Computed values

With LDA, we obtain for Zr(Sc) (site 2 of 2) in Sc2GaAlO6 (R3, rhombohedral) (sublattice concentration 1/8) (remark: doubtful) a net magnetic moment of the simulation cell (spin only) of 0.477 μB and a largest atomic spin magnetic moment of 0.150 μB. With PBEsol, we obtain for As(Te) (next to 3 Sb) in a sheet of BiSbSTe2 (doped with 12.5% arsenic) (remark: doubtful: the k-mesh, or the interpolation on it, may be too coarse) a net magnetic moment of the simulation cell (spin only) of 0.999 μB and a largest atomic spin magnetic moment of 0.083 μB. Calculations on Mo substituting for Nb in MgTaNbO6 (P-421m) (1 in 4) with r2SCAN yield a net magnetic moment of the simulation cell (spin only) of 1 μB. With PBEsol, we obtain for neutral V(Sn) (site 4 of 4) in SnC (P6_3mc, hexagonal) (calculated in a cell of 48 atoms) (remark: doubtful: the moment doesn't fit the electron count, so bands are partly filled on this k-mesh) a net magnetic moment of the simulation cell (spin only) of 2.862 μB and a largest atomic spin magnetic moment of 0.450 μB. Calculations on Nb(W) in CaWO4 (I4_1/a, tetragonal) (sublattice concentration 1/4) with RPBE yield a net magnetic moment of the simulation cell (spin only) of 1 μB and a largest atomic spin magnetic moment of 0.176 μB. Calculations on Mn(Cu) (site 2 of 2) in kesterite Cu2ZnSnS4 (biaxial ε_∥ = -0.8% on (001), 25% Mn) with PBE+U (remark: doubtful: the moment doesn't fit the electron count, so bands are partly filled on this k-mesh) yield a net magnetic moment of the simulation cell (spin only) of 4.337 μB and a largest atomic spin magnetic moment of 4.086 μB. Calculations on neutral V(Ga) (site 3 of 4) in InGa4P4Sb (Cm, monoclinic) (calculated in a cell of 30 atoms) with LDA (remark: doubtful: the moment doesn't fit the electron count, so bands are partly filled on this k-mesh) yield a net magnetic moment of the simulation cell (spin only) of 0.565 μB and a largest atomic spin magnetic moment of 0.070 μB. With PBE, we obtain for a neutral Si vacancy in TiSiO4 (Cmmm) (24-atom cell) a net magnetic moment of the simulation cell (spin only) of 3.936 μB and a largest atomic spin magnetic moment of 0.995 μB.